Computed values

HSE06 gives substitutional Bi on the Sn site (Bi$_{\mathrm{Sn}}$) in orthorhombic calcium orthostannate (Ca$_2$SnO$_4$) [#74] (sublattice concentration 1/4) (remark: doubtful: a hybrid seldom loses a moment, so this one has probably kept a false state from its start) a theoretical widest DOS gap near the Fermi level E$_F$ of 1.944 eV, a theoretical energy gap between occupied and unoccupied states of 0.000 eV, a total magnetization of the cell of 0.000 Bohr magnetons and a maximum site-projected spin moment of 0.000 Bohr magnetons. As measured, undoped Ca2SnO4 (Pbam) has a band gap of 5.05 eV. HSE06 predicts that the neutral O vacancy (Vac$_{\mathrm{O}}$) (next to 2 Hf and 1 V) in orthorhombic Hf$_2$TiVO$_8$ [#47] (36 atoms per supercell) (remark: doubtful: the result may owe much to the strain of another method's geometry) has a theoretical widest DOS gap near the Fermi level E$_F$ of 0.472 eV and a theoretical energy gap between occupied and unoccupied states of 0.472 eV. optB86b-vdW predicts that tetragonal Na$_3$GaI$_4$ [#139] has a theoretical widest DOS gap near the Fermi level E$_F$ of 2.149 eV and a theoretical energy gap between occupied and unoccupied states of 2.149 eV. r2SCAN+D4 gives a neutral Se-on-Al antisite (Se$_{\mathrm{Al}}$) in orthorhombic InAlSe$_3$ [#36] (30 atoms per supercell) a theoretical widest DOS gap near the Fermi level E$_F$ of 0.452 eV and a theoretical energy gap between occupied and unoccupied states of 0.452 eV.